At the CHGNet 0.3.0 (machine-learned potential) level, SrAl2Si2 (space group P-3m1) (+2% uniaxial strain along [0001], other dimensions held) shows an energy relative to the unstrained cell of 1.564 meV/atom and a uniaxial stress, positive in tension of 1.031 GPa.